Formula  Symmetry  Case  Functional  Result
titanium mononitride  Fm-3m, No. 225  ordered alloy formed by replacing 1 out of every 8 N atoms with P, neutral Ti8N7P cell of symmetry Fm-3m, in tension along [100], other stresses relaxed  r2SCAN  volumetric strain at a tensile strain of 1% 0.7 %; volumetric strain at a tensile strain of 2.5% 1.6 %; volumetric strain at a tensile strain of 5% 3.3 %; volumetric strain at a tensile strain of 7.5% 5.0 %; volumetric strain at a tensile strain of 10% 6.8 %; volumetric strain at a tensile strain of 12.5% 8.4 %
cubic aluminium arsenide  F-43m, No. 216  in tension along [211], other stresses relaxed  r2SCAN  volumetric strain at a tensile strain of 15% 8.7 %; volumetric strain at a tensile strain of 17.5% 10.4 %; volumetric strain at a tensile strain of 20% 12.3 %; volumetric strain at a tensile strain of 22.5% 14.3 %